Simulation summary

According to LAK on r²SCAN geometries, a Zn atom (neighbours O at 1.94, 2.00, 2.04 and 2.44 Å; nearest metal Ga at 2.65 Å; 2.19 Å from the defect) at an O vacancy (charge +1; the missing O was bonded to 1 Ga and 2 Zn; nearest metals Ga at 1.5 Å, Zn at 2.1 Å, Zn at 2.2 Å, Ga at 2.9 Å and Ga at 3.2 Å) in amorphous Ga-Zn-O with Ga:Zn = 1:1 (remark: not checked against measurements; a learned potential made the glass; the isotropic part lacks core polarization; this form is never the stable one in HSE06) has a ⁶⁷Zn isotropic hf coupling of 220 MHz, a principal ⁶⁷Zn HFCC (smallest in magnitude) of 209 MHz, a principal value of A(⁶⁷Zn) with the second-largest magnitude of 213 MHz and a zinc-67 principal hyperfine parameter A of largest magnitude of 237 MHz.

At the HSE06 on r²SCAN geometries level, a Zn atom (neighbours O at 1.88, 1.94 and 1.97 Å; nearest metal Zn at 2.95 Å; 2.09 Å from the defect) at an O vacancy (charge +1; the missing O was bonded to 1 In, 1 Ga and 1 Zn; nearest metals In at 1.9 Å, Zn at 2.1 Å, Ga at 2.3 Å, In at 3.0 Å and In at 3.4 Å) in amorphous InGaZnO4 (remark: not checked against measurements; a learned potential made the glass; it may ionize in a larger cell; the isotropic part lacks core polarization; this form is never the stable one in HSE06) shows a ⁶⁷Zn isotropic hf coupling of 97.0 MHz, a principal ⁶⁷Zn HFCC (smallest in magnitude) of 91.0 MHz, a principal value of A(⁶⁷Zn) with the second-largest magnitude of 94.0 MHz and a zinc-67 principal hyperfine parameter A of largest magnitude of 107 MHz.

At the HSE06 on r²SCAN geometries level, a Zn atom (neighbours O at 1.92, 1.97, 2.01 and 2.06 Å; nearest metal Zn at 2.76 Å; 4.6 Å from the defect) at an O vacancy (charge +1; the missing O was bonded to 1 Ga and 2 Zn; nearest metals Ga at 1.7 Å, Zn at 1.9 Å, Zn at 2.0 Å, Ga at 3.1 Å and Zn at 3.2 Å) in amorphous Ga-Zn-O with Ga:Zn = 1:5 (remark: not checked against measurements; a learned potential made the glass; the isotropic part lacks core polarization; this form is never the stable one in HSE06) shows a ⁶⁷Zn isotropic hf coupling of 7.2 MHz, a principal ⁶⁷Zn HFCC (smallest in magnitude) of 6.4 MHz, a principal value of A(⁶⁷Zn) with the second-largest magnitude of 6.7 MHz and a zinc-67 principal hyperfine parameter A of largest magnitude of 8.6 MHz.

According to HSE06 on r²SCAN geometries, a Zn atom (neighbours O at 1.89, 1.93, 2.01 and 2.05 Å; nearest metal In at 3.08 Å; 4.38 Å from the defect) at an O vacancy (charge +1; the missing O was bonded to 1 Ga and 3 Zn; nearest metals Ga at 1.7 Å, Zn at 2.1 Å, Zn at 2.4 Å, Zn at 2.7 Å and Zn at 3.3 Å) in a-InGaZnO (In:Ga:Zn = 1:3:6) (remark: not checked against measurements; a learned potential made the glass; the isotropic part lacks core polarization; this form is never the stable one in HSE06) has a ⁶⁷Zn isotropic hf coupling of 21.8 MHz, a principal ⁶⁷Zn HFCC (smallest in magnitude) of 20.9 MHz, a principal value of A(⁶⁷Zn) with the second-largest magnitude of 21.1 MHz and a zinc-67 principal hyperfine parameter A of largest magnitude of 23.5 MHz.

At the HSE06 on r²SCAN geometries level, a Zn atom (neighbours O at 1.89, 1.95 and 1.96 Å; nearest metal Ga at 2.77 Å; 1.9 Å from the defect) at an O vacancy (charge +1; the missing O was bonded to 1 In, 1 Ga and 2 Zn; nearest metals Ga at 1.9 Å, Zn at 1.9 Å, In at 2.1 Å, Zn at 2.4 Å and In at 3.3 Å) in amorphous In-Ga-Zn oxide (In:Ga:Zn = 1:1:2) (remark: not checked against measurements; a learned potential made the glass; it may ionize in a larger cell; the isotropic part lacks core polarization; this form is never the stable one in HSE06) shows a ⁶⁷Zn isotropic hf coupling of 49.5 MHz, a principal ⁶⁷Zn HFCC (smallest in magnitude) of 42.4 MHz, a principal value of A(⁶⁷Zn) with the second-largest magnitude of 43.8 MHz and a zinc-67 principal hyperfine parameter A of largest magnitude of 62.2 MHz.

At the HSE06 on r²SCAN geometries level, a Zn atom (neighbours O at 1.97, 2.02, 2.03, 2.22 and 2.35 Å; H at 1.88 Å; nearest metal Zn at 2.99 Å; 1.88 Å from the defect) at interstitial H (charge 0; as H on metal; nearest metals Zn at 1.8 Å, Zn at 1.9 Å, Zn at 2.9 Å, Zn at 2.9 Å and Ga at 3.2 Å) in amorphous In-Ga-Zn oxide (In:Ga:Zn = 1:1:4) (remark: a learned potential made the glass; the isotropic part lacks core polarization; this form is never the stable one in HSE06) shows a ⁶⁷Zn isotropic hf coupling of -41.3 MHz, a principal ⁶⁷Zn HFCC (smallest in magnitude) of -33.2 MHz, a principal value of A(⁶⁷Zn) with the second-largest magnitude of -40.9 MHz and a zinc-67 principal hyperfine parameter A of largest magnitude of -49.9 MHz.

According to r²SCAN, a Zn atom (neighbours O at 1.87, 1.89 and 1.97 Å; nearest metal Zn at 2.87 Å; 1.81 Å from the defect) at an O vacancy (charge +1; the missing O was bonded to 1 Ga and 3 Zn; nearest metals Ga at 1.7 Å, Zn at 1.8 Å, Zn at 2.6 Å, Zn at 2.6 Å and Zn at 3.5 Å) in amorphous Ga-Zn-O with Ga:Zn = 1:2 (remark: not checked against measurements; a learned potential made the glass; the isotropic part lacks core polarization; this form is never the stable one in HSE06) has a ⁶⁷Zn isotropic hf coupling of 39.1 MHz, a principal ⁶⁷Zn HFCC (smallest in magnitude) of 29.9 MHz, a principal value of A(⁶⁷Zn) with the second-largest magnitude of 34.4 MHz and a zinc-67 principal hyperfine parameter A of largest magnitude of 53.1 MHz.

According to HSE06 on r²SCAN geometries, a Zn atom (neighbours O at 1.91, 1.95 and 1.96 Å; H at 1.73 Å; nearest metal Zn at 2.97 Å; 1.73 Å from the defect) at interstitial H (charge 0; as H on metal; nearest metals Zn at 1.7 Å, Zn at 1.7 Å, Zn at 2.4 Å, Zn at 2.7 Å and Zn at 2.8 Å) in amorphous In-Zn-O with In:Zn = 1:5 (remark: a learned potential made the glass; the isotropic part lacks core polarization; this form is never the stable one in HSE06) has a ⁶⁷Zn isotropic hf coupling of -36.2 MHz, a principal ⁶⁷Zn HFCC (smallest in magnitude) of -20.7 MHz, a principal value of A(⁶⁷Zn) with the second-largest magnitude of -38.3 MHz and a zinc-67 principal hyperfine parameter A of largest magnitude of -49.6 MHz.